| Crystal | Symmetry | System | Method | Remark | Result |
|---|---|---|---|---|---|
| HfO2 | Pca21 | C on O's site, charge -1, spin 1/2, on the O site with 4 Hf at a mean 2.18 Å, about C1 symmetry, nucleus: Hf with 6 O at 2.09 to 2.31 Å and 1 C at 2.21 Å, 2.21 Å from the atom with the most spin | PBEsol on HSE06 geometries | the electron may be partly the host's own | net spin on the atom (in its Voronoi cell) 0.035 electrons |
| Cl on O's site in amorphous InGaZnO4 | - | at an O site originally bonded to Ga at 1.83 Å, Zn at 1.93 Å, Zn at 1.96 Å | DD-PBE0 | a learned potential made the glass; not checked against measurements; one site in one model; includes a lasting rearrangement of the glass | transition level below conduction band (+1/-1) -0.74 eV |
| α-cristobalite SiO2(101) with 4.9 single silanols per nm² | - | reaction O-MoCl4* + iPrOH → O-MoCl3(OiPr)* + HCl (co-reactant's ligand exchange; following O-H* + MoCl5 → O-MoCl4* + HCl; the grafted Mo is bonded to one O of the surface), 1.63 nm² cell | HSE06-D3(BJ)//r2SCAN+rVV10 with a CCSD(T) cluster correction | r2SCAN+rVV10 missed its lab check on barriers | activation barrier (from the adsorbed state) 0.93 eV; transition-state energy (relative to the separated reactants) -0.27 eV; reverse barrier (from the adsorbed products) 0.08 eV; overall barrier (largest rise from any state to a later one, desorption included) 1.15 eV |
| MoF6 adsorbed on Mo(110) precovered with 10.7 NH per nm² | - | 1.12 nm² cell | r2SCAN+rVV10//rev-vdW-DF2 | the same calculation in rev-vdW-DF2 missed its lab check on clean surfaces | adsorption energy (negative if bound) -3.19 eV; change in adsorption energy from the clean surface (positive if weaker) 0.19 eV |
| bare Ru(0001) surface | - | reaction [C5H14NSi]* + SiH(NMe2)3 → NMe2* + [C5H14NSi]SiH(NMe2)2* (SiH(NMe2)3 = tris(dimethylamino)silane) at a full inhibitor layer of (dimethylamino)trimethylsilane (bound by SiMe3(NMe2) → SiC5H14N* + ½ H2; 1.9 per nm²), supercell area of 1.57 nm² | rev-vdW-DF2//r2SCAN+rVV10 | not checked against measurements; from a constrained structure, not a true saddle | transition-state energy (relative to the separated reactants) 3.85 eV; activation barrier (from the adsorbed state) 4.36 eV |
| amorphous phase of In-Ga-Zn-O with 1:3:6 cation stoichiometry | - | O atom (bonded to 1 In, 1 Ga and 2 Zn; 2.88 Å from the defect) at interstitial H (charge +1; as a hydroxyl; nearest metals Zn at 2.5 Å, In at 2.5 Å, Zn at 2.8 Å, In at 2.8 Å and Zn at 2.8 Å) | r²SCAN | such values missed their lab check; a learned potential made the glass | quadrupole coupling C_Q of ¹⁷O -1.97 MHz; field-gradient asymmetry η 0.34 |
| cubic Si | Fd-3m | (111) cleavage through a layer of substitutional P on Si sites, P coverage 1.95 atoms nm⁻² or 1 per 4 primitive 1×1 cells, no net cell charge, cleavage through a 2.36 Å interlayer gap | r²SCAN | not checked against measurements | change in the rigid work of separation per P atom (from the pure crystal's) -1.55 eV; peak traction (in rigid separation) 19.3 GPa; relative change in the peak traction (from the pure crystal's) -13.0 % |
| W(CH3C(CH2)(CH3)N)((CH3)3CN)(N(CH3)2)2 adsorbed on Si-terminated tetragonal WSi2(112) | - | - | r2SCAN+rVV10//rev-vdW-DF2 | the same calculation in rev-vdW-DF2 missed its lab check | formation energy (against W(s), CH4(g), NH3(g) and H2(g)) 8.01 eV |
| cubic AlPt | P2₁3 | freestanding [111]-oriented nanowire, 0.59 nm in diameter,, 16 atoms per unit cell, composition Al₈Pt₈ | r²SCAN | - | share of the bulk's bonds lost in the ideal cut (bonds of up to 3.12 Å) 47 %; share of undercoordinated atoms in the ideal cut 100 % |